First-principles data

When AlHF2(ads) on RuAl(100) with Al termination is calculated with rev-vdW-DF2, the ΔZPVE on adsorption is 0.03 eV, the net charge of the adsorbed species by Bader analysis is -0.45 e, the ΔΦ_ads at an area of 1.07 nm² per adsorbate is 0.57 eV and the highest harmonic vibrational frequency of the adsorbate is 1839 1/cm.
We ran rev-vdW-DF2 on Si(CH3)3(OC(CH3)(CHC(CH3)(O)))(ads) on Mo(110) and found that its ΔZPVE on adsorption is -0.05 eV, its net charge of the adsorbed species by Bader analysis is -1.27 e, its ΔΦ_ads at an area of 1.75 nm² per adsorbate is -0.91 eV and its highest harmonic vibrational frequency of the adsorbate is 3037 1/cm.
We ran rev-vdW-DF2 on SiCl2 adsorbed on Mo/Si-terminated tetragonal MoSi2(110) and found that its ΔZPVE on adsorption is 0.04 eV, its net charge of the adsorbed species by Bader analysis is -0.20 e, its ΔΦ_ads at an area of 1.25 nm² per adsorbate is 0.34 eV and its highest harmonic vibrational frequency of the adsorbate is 511 1/cm.
When Al(CH3CH(CH2)CH3)2(Me-amd) adsorbed on Al/Sc-terminated Al3Sc(111) (Me-amd: N,N'-dimethylacetamidinate) is calculated with rev-vdW-DF2, the ΔZPVE on adsorption is 0.03 eV, the net charge of the adsorbed species by Bader analysis is -0.67 e, the ΔΦ_ads at an area of 2.03 nm² per adsorbate is -0.59 eV and the highest harmonic vibrational frequency of the adsorbate is 3088 1/cm.
We ran rev-vdW-DF2 on adsorbed PF3 on Pt(111) and found that its ΔZPVE on adsorption is 0.06 eV, its net charge of the adsorbed species by Bader analysis is 0.28 e, its ΔΦ_ads at an area of 1.29 nm² per adsorbate is -0.21 eV and its highest harmonic vibrational frequency of the adsorbate is 864 1/cm.
We ran rev-vdW-DF2 on SiF2 adsorbed on Si-terminated NiSi2(111) and found that its ΔZPVE on adsorption is 0.06 eV, its net charge of the adsorbed species by Bader analysis is -0.07 e, its ΔΦ_ads at an area of 1.15 nm² per adsorbate is 0.46 eV and its highest harmonic vibrational frequency of the adsorbate is 840 1/cm.
We ran rev-vdW-DF2 on SiO on Si-terminated C54-TiSi2(111) and found that its ΔZPVE on adsorption is 0.04 eV, its net charge of the adsorbed species by Bader analysis is -0.92 e, its ΔΦ_ads at an area of 1.36 nm² per adsorbate is 0.04 eV and its highest harmonic vibrational frequency of the adsorbate is 596 1/cm.
We ran rev-vdW-DF2 on adsorbed Si2Cl6 on Ni–Si-terminated NiSi(010) (lattice constants ordered b < a < c) and found that its ΔZPVE on adsorption is 0.02 eV, its net charge of the adsorbed species by Bader analysis is -0.09 e, its ΔΦ_ads at an area of 1.16 nm² per adsorbate is -0.26 eV and its highest harmonic vibrational frequency of the adsorbate is 581 1/cm.
When cyclo[CH2CH2CH2CH2CH2CH2CH2CH2] adsorbed on Ir(211) is calculated with rev-vdW-DF2, the ΔZPVE on adsorption is -0.08 eV, the net charge of the adsorbed species by Bader analysis is 0.11 e, the ΔΦ_ads at an area of 1.09 nm² per adsorbate is -0.91 eV and the highest harmonic vibrational frequency of the adsorbate is 2977 1/cm.
We ran rev-vdW-DF2 on cyclo-CH(SiI3)CHCHCHCH_ads at the Co/Si-terminated CoSi(100) surface and found that its ΔZPVE on adsorption is 0 eV, its net charge of the adsorbed species by Bader analysis is -0.26 e, its ΔΦ_ads at an area of 1.17 nm² per adsorbate is -0.70 eV and its highest harmonic vibrational frequency of the adsorbate is 3113 1/cm.
When cyclo[C(CH2CH3)CH2CH2CH2CH]* on Si-terminated IrSi(011) (lattice axes b < a < c) is calculated with rev-vdW-DF2, the ΔZPVE on adsorption is 0.02 eV, the net charge of the adsorbed species by Bader analysis is -1.14 e, the ΔΦ_ads at an area of 1.57 nm² per adsorbate is -0.26 eV and the highest harmonic vibrational frequency of the adsorbate is 3002 1/cm.
We ran rev-vdW-DF2 on adsorbed C6H6 on Ru(10-11) and found that its ΔZPVE on adsorption is -0.09 eV, its net charge of the adsorbed species by Bader analysis is -0.53 e, its ΔΦ_ads at an area of 0.93 nm² per adsorbate is -0.97 eV and its highest harmonic vibrational frequency of the adsorbate is 3066 1/cm.
When CH4 adsorbate on Ru/Si-terminated RuSi(110) in the CsCl structure is calculated with rev-vdW-DF2, the ΔZPVE on adsorption is 0.02 eV, the net charge of the adsorbed species by Bader analysis is -0.02 e, the ΔΦ_ads at an area of 0.97 nm² per adsorbate is -0.09 eV and the highest harmonic vibrational frequency of the adsorbate is 3055 1/cm.
We ran rev-vdW-DF2 on Al(CH3CH(CH2)CH3)Cl2 adsorbed on Al/Ir-terminated IrAl(110) and found that its ΔZPVE on adsorption is -0.01 eV, its net charge of the adsorbed species by Bader analysis is -0.03 e, its ΔΦ_ads at an area of 1.02 nm² per adsorbate is -0.12 eV and its highest harmonic vibrational frequency of the adsorbate is 2992 1/cm.
When Ni(tmeda)Cl2 adsorbed on Ni-terminated δ-Ni2Si(100) (axes b < a < c) (tmeda: tetramethylethylenediamine) is calculated with rev-vdW-DF2, the ΔZPVE on adsorption is 0.01 eV, the net charge of the adsorbed species by Bader analysis is 0.00 e, the ΔΦ_ads at an area of 1.57 nm² per adsorbate is -1.60 eV and the highest harmonic vibrational frequency of the adsorbate is 3068 1/cm.
We ran rev-vdW-DF2 on Al(C2H5)2Br(ads) on Al3Ta(110) with Al termination (remark: some starts fell apart, so it may be short-lived) and found that its ΔZPVE on adsorption is 0 eV, its net charge of the adsorbed species by Bader analysis is -0.94 e, its ΔΦ_ads at an area of 1.4 nm² per adsorbate is 0.03 eV and its highest harmonic vibrational frequency of the adsorbate is 2984 1/cm.
When SiH3Cl adsorbed on Co/Si-terminated CoSi2(110) is calculated with rev-vdW-DF2 (remark: some starts fell apart, so it may be short-lived), the ΔZPVE on adsorption is 0.02 eV, the net charge of the adsorbed species by Bader analysis is 0.01 e, the ΔΦ_ads at an area of 1.21 nm² per adsorbate is -0.54 eV and the highest harmonic vibrational frequency of the adsorbate is 2202 1/cm.
When cyclo[C(CH2)CHCHCHCH] adsorbed on Sc/Si-terminated ScSi(010) (axes c < a < b) is calculated with rev-vdW-DF2, the ΔZPVE on adsorption is -0.02 eV, the net charge of the adsorbed species by Bader analysis is -1.22 e, the ΔΦ_ads at an area of 1.16 nm² per adsorbate is 0.64 eV and the highest harmonic vibrational frequency of the adsorbate is 3137 1/cm.
When surface-bound SiCl2F2 on PtSi (011) in the b < a < c axis setting, Si-terminated is calculated with rev-vdW-DF2, the ΔZPVE on adsorption is 0.02 eV, the net charge of the adsorbed species by Bader analysis is -0.05 e, the ΔΦ_ads at an area of 1.58 nm² per adsorbate is 0.04 eV and the highest harmonic vibrational frequency of the adsorbate is 941 1/cm.
When SiI4(ads) on NbSi2(10-12) with Si termination is calculated with rev-vdW-DF2 (remark: some starts fell apart, so it may be short-lived), the ΔZPVE on adsorption is 0.01 eV, the net charge of the adsorbed species by Bader analysis is -0.14 e, the ΔΦ_ads at an area of 1.53 nm² per adsorbate is -0.35 eV and the highest harmonic vibrational frequency of the adsorbate is 376 1/cm.
When adsorbed H2O on W(110) is calculated with rev-vdW-DF2, the ΔZPVE on adsorption is 0.07 eV, the net charge of the adsorbed species by Bader analysis is -0.01 e, the ΔΦ_ads at an area of 1.14 nm² per adsorbate is -0.51 eV and the highest harmonic vibrational frequency of the adsorbate is 3601 1/cm.
We ran rev-vdW-DF2 on PH3(ads) on Mo3Si(110) with Si termination and found that its ΔZPVE on adsorption is 0.1 eV, its net charge of the adsorbed species by Bader analysis is 0.02 e, its ΔΦ_ads at an area of 1.35 nm² per adsorbate is -0.35 eV and its highest harmonic vibrational frequency of the adsorbate is 2325 1/cm.
When RhCl(PF3)2 adsorbed on Rh(111) is calculated with rev-vdW-DF2, the ΔZPVE on adsorption is -0.01 eV, the net charge of the adsorbed species by Bader analysis is -0.29 e, the ΔΦ_ads at an area of 1.57 nm² per adsorbate is 0.16 eV and the highest harmonic vibrational frequency of the adsorbate is 838 1/cm.
When (CH3)3CNH2(ads) on Mo5Si3(110) with Si termination is calculated with rev-vdW-DF2, the ΔZPVE on adsorption is 0.06 eV, the net charge of the adsorbed species by Bader analysis is 0.04 e, the ΔΦ_ads at an area of 1.01 nm² per adsorbate is -1.00 eV and the highest harmonic vibrational frequency of the adsorbate is 3322 1/cm.
When CH3CH(CH3)NH2 adsorbed on the Al-terminated θ-CuAl2(001) surface is calculated with rev-vdW-DF2, the ΔZPVE on adsorption is 0.06 eV, the net charge of the adsorbed species by Bader analysis is -0.12 e, the ΔΦ_ads at an area of 1.46 nm² per adsorbate is -0.70 eV and the highest harmonic vibrational frequency of the adsorbate is 3334 1/cm.
We ran rev-vdW-DF2 on WOI3 on Si-terminated tetragonal WSi2(112) (remark: the surface itself rearranges; some starts fell apart, so it may be short-lived) and found that its ΔZPVE on adsorption is 0.03 eV, its net charge of the adsorbed species by Bader analysis is -1.66 e, its ΔΦ_ads at an area of 1.24 nm² per adsorbate is 0.43 eV and its highest harmonic vibrational frequency of the adsorbate is 656 1/cm.
When adsorbed CoF2 on Co(0001) is calculated with rev-vdW-DF2, the ΔZPVE on adsorption is 0.02 eV, the net charge of the adsorbed species by Bader analysis is -0.63 e, the ΔΦ_ads at an area of 0.85 nm² per adsorbate is 0.16 eV and the highest harmonic vibrational frequency of the adsorbate is 540 1/cm.
We ran rev-vdW-DF2 on adsorbed (CH3)2NNH2 on Cu(111) and found that its ΔZPVE on adsorption is 0.05 eV, its net charge of the adsorbed species by Bader analysis is 0.10 e, its ΔΦ_ads at an area of 0.9 nm² per adsorbate is -1.60 eV and its highest harmonic vibrational frequency of the adsorbate is 3325 1/cm.
We ran rev-vdW-DF2 on CoH(PF3)4 adsorbed on CoAl(110) exposing both Al and Co atoms and found that its ΔZPVE on adsorption is 0 eV, its net charge of the adsorbed species by Bader analysis is -0.16 e, its ΔΦ_ads at an area of 1.6 nm² per adsorbate is -0.06 eV and its highest harmonic vibrational frequency of the adsorbate is 1863 1/cm.
We ran rev-vdW-DF2 on Al(CH3CH(CH2)CH3)F2 adspecies on the (110) surface of Al/Ni-terminated NiAl and found that its ΔZPVE on adsorption is 0 eV, its net charge of the adsorbed species by Bader analysis is -0.38 e, its ΔΦ_ads at an area of 0.94 nm² per adsorbate is -0.21 eV and its highest harmonic vibrational frequency of the adsorbate is 3001 1/cm.